First-principles data

According to PBEsol, the (110) surface of L10 CoNi in P4/mmm (8.6 Å film) has a density of states within about 0.2 eV of the Fermi level of 1.329 states/eV per atom, a spin polarisation near the Fermi level of -75.74 % and a largest spin moment on one atom of 1.868 μB.
At the r²SCAN+D3(BJ) level, the (10-10) surface of PtAs in P63/mmc (10.1 Å film) (remark: doubtful) shows a density of states within about 0.2 eV of the Fermi level of 0.542 states/eV per atom.
At the LDA level, the (100) Ir2Co surface in No. 12 (9.3 Å slab) shows a density of states within about 0.2 eV of the Fermi level of 1.572 states/eV per atom, a spin polarisation near the Fermi level of -12.73 % and a largest spin moment on one atom of 1.358 μB.
According to r2SCAN, the (0001) Fe2Ni7 surface in No. 162 (18.1 Å slab) has a density of states within about 0.2 eV of the Fermi level of 0.852 states/eV per atom, a spin polarisation near the Fermi level of -66.98 % and a largest spin moment on one atom of 3.024 μB.
According to r²SCAN+D3(BJ), a sheet of Nb2TiSe6 in C2/m (1 layer) has a density of states within about 0.2 eV of the Fermi level of 0.586 states/eV per atom.
According to r2SCAN, the (110) CrRh4 surface in No. 87 (4.2 Å slab) has a density of states within about 0.2 eV of the Fermi level of 1.294 states/eV per atom, a spin polarisation near the Fermi level of 33.39 % and a largest spin moment on one atom of 2.961 μB.
According to HSE06, the (10-10) Bi2SbTe surface in No. 166 (8.0 Å slab) (remark: doubtful) has a density of states within about 0.2 eV of the Fermi level of 0.374 states/eV per atom.
At the MS0 level, the (010) CaLaNiCu surface in No. 38 (3.9 Å slab) (remark: doubtful) shows a density of states within about 0.2 eV of the Fermi level of 0.804 states/eV per atom.
At the rMS-RPBEl level, the (110) surface of Mg13Mn in C2/m (14.2 Å film) (remark: not the ground state) shows a density of states within about 0.2 eV of the Fermi level of 0.494 states/eV per atom and a largest spin moment on one atom of 3.752 μB.
At the PBEsol level, a slab model of the (0001) surface of MoPt3Pd3 (around 9 Å in thickness, indices relative to the ordered structure's axes, outermost Pd exchanged for Cu) shows a density of states within about 0.2 eV of the Fermi level of 0.837 states/eV per atom.
According to BEEF-vdW, the (10-10) surface of LaCuIn in P-62m (6.4 Å film) has a density of states within about 0.2 eV of the Fermi level of 1.035 states/eV per atom.
According to HSE06, the (100) Mn2AlSi surface in No. 139 (7.5 Å slab) has a density of states within about 0.2 eV of the Fermi level of 0.348 states/eV per atom, a spin polarisation near the Fermi level of -31.68 % and a largest spin moment on one atom of 3.935 μB.
According to r2SCAN, a slab model of the (110) surface of MgPtIn (approximately 11 Å thick, with Pb on the outermost In sites) has a density of states within about 0.2 eV of the Fermi level of 0.463 states/eV per atom.
According to r2SCAN, the (11-20) Ta3W3Mo surface in No. 160 (4.5 Å slab) has a density of states within about 0.2 eV of the Fermi level of 1.084 states/eV per atom.
At the r2SCAN level, the (001) Hf5N4 surface in No. 87 (9.1 Å slab) shows a density of states within about 0.2 eV of the Fermi level of 0.392 states/eV per atom.
At the PBEsol level, Cu3Au-type PtCu3 (remark: doubtful) shows a density of states within about 0.2 eV of the Fermi level of 0.499 states/eV per atom.
According to optB88-vdW, TaNbAu2 in Cmm2 has a density of states within about 0.2 eV of the Fermi level of 0.750 states/eV per atom and a mean Fermi velocity of 4.814 10⁵ m/s.
According to r2SCAN, the (100) surface of Zr8Cu in I4/mmm (9.5 Å film) has a density of states within about 0.2 eV of the Fermi level of 1.208 states/eV per atom.
According to r2SCAN, the (110) CrN surface in No. 87 (15.9 Å slab) has a density of states within about 0.2 eV of the Fermi level of 0.847 states/eV per atom.
At the PBEsol level, the (101) Zr4CoPd surface in No. 124 (4.1 Å slab) shows a density of states within about 0.2 eV of the Fermi level of 1.267 states/eV per atom.
At the r2SCAN level, the (010) Zr3Ir2NiZnAl2 surface in No. 38 (18.3 Å slab) shows a density of states within about 0.2 eV of the Fermi level of 0.630 states/eV per atom.
According to HSE06, the (100) surface of Ti8In in I4/mmm (13.3 Å film) has a density of states within about 0.2 eV of the Fermi level of 0.819 states/eV per atom.
According to PBEsol, the (311) surface of Pt3Al in Pm-3m (3.5 Å film) (remark: doubtful) has a density of states within about 0.2 eV of the Fermi level of 1.067 states/eV per atom.
At the PBEsol level, the (100) LuCuAs2 surface in No. 129 (7.6 Å slab) shows a density of states within about 0.2 eV of the Fermi level of 0.380 states/eV per atom.